Simulation summary

Crystal, Space group, Theory, Remark, Result
monoclinic NbO₂(ClO₂), "P2₁, no. 4", r2SCAN+rVV10, -, position of the strongest infrared absorption line 564 cm-1; maximum IR mode intensity 2190 km/mol per formula unit; ΣI_IR/V (all modes) 118.48 km/mol per Å³; strongest IR peak intensity normalized to the sum of all IR intensities 22 %; highest zone-centre vibrational wavenumber excluding the longitudinal-optical (LO) shift 929 cm-1
rhombohedral magnesium osmium hydride (Mg₂OsH₆), "R3̄, no. 148", DFT (r2SCAN), -, position of the strongest infrared absorption line 1885 cm-1; maximum IR mode intensity 1939 km/mol per formula unit; ΣI_IR/V (all modes) 65.05 km/mol per Å³; strongest IR peak intensity normalized to the sum of all IR intensities 41 %; highest zone-centre vibrational wavenumber excluding the longitudinal-optical (LO) shift 2145 cm-1
half-Heusler LiMgSb, F-43m, DFT (PBEsol), -, position of the strongest infrared absorption line 218 cm-1; maximum IR mode intensity 849 km/mol per formula unit; ΣI_IR/V (all modes) 13.87 km/mol per Å³; strongest IR peak intensity normalized to the sum of all IR intensities 85 %; highest zone-centre vibrational wavenumber excluding the longitudinal-optical (LO) shift 276 cm-1
orthorhombic tantalum vanadium oxide (TaVO₅), "Cmcm, no. 63", DFT (r2SCAN), -, position of the strongest infrared absorption line 720 cm-1; maximum IR mode intensity 3754 km/mol per formula unit; ΣI_IR/V (all modes) 137.78 km/mol per Å³; strongest IR peak intensity normalized to the sum of all IR intensities 23 %; highest zone-centre vibrational wavenumber excluding the longitudinal-optical (LO) shift 1063 cm-1
trigonal Ho₂CF₂, "P3̄m1, no. 164", DFT (r2SCAN), with a line 94% as strong at 206 cm⁻¹, position of the strongest infrared absorption line 378 cm-1
Na2BaTiS4, I-42d, DFT (PBEsol), -, position of the strongest infrared absorption line 425 cm-1; maximum IR mode intensity 1154 km/mol per formula unit; ΣI_IR/V (all modes) 14.94 km/mol per Å³; strongest IR peak intensity normalized to the sum of all IR intensities 41 %; highest zone-centre vibrational wavenumber excluding the longitudinal-optical (LO) shift 445 cm-1
monoclinic CaNbO₂N, "Cc, no. 9", DFT (r2SCAN), -, position of the strongest infrared absorption line 778 cm-1; maximum IR mode intensity 1541 km/mol per formula unit; ΣI_IR/V (all modes) 120.80 km/mol per Å³; strongest IR peak intensity normalized to the sum of all IR intensities 20 %; highest zone-centre vibrational wavenumber excluding the longitudinal-optical (LO) shift 932 cm-1
cubic lithium radium fluoride (LiRaF₃), "Pm3̄m, no. 221", DFT (r2SCAN), -, position of the strongest infrared absorption line 340 cm-1; maximum IR mode intensity 697 km/mol per formula unit; ΣI_IR/V (all modes) 20.23 km/mol per Å³; strongest IR peak intensity normalized to the sum of all IR intensities 51 %; highest zone-centre vibrational wavenumber excluding the longitudinal-optical (LO) shift 340 cm-1
cubic rubidium gallium hydride (RbGaH₄), "F4̄3m, no. 216", DFT (r2SCAN), -, position of the strongest infrared absorption line 1825 cm-1; maximum IR mode intensity 1835 km/mol per formula unit; ΣI_IR/V (all modes) 34.03 km/mol per Å³; strongest IR peak intensity normalized to the sum of all IR intensities 50 %; highest zone-centre vibrational wavenumber excluding the longitudinal-optical (LO) shift 1868 cm-1
monoclinic LiGe₂O₃(OH)₃, "Cm, no. 8", r2SCAN+rVV10, -, position of the strongest infrared absorption line 2449 cm-1; maximum IR mode intensity 7574 km/mol per formula unit; ΣI_IR/V (all modes) 210.75 km/mol per Å³; strongest IR peak intensity normalized to the sum of all IR intensities 36 %; highest zone-centre vibrational wavenumber excluding the longitudinal-optical (LO) shift 2549 cm-1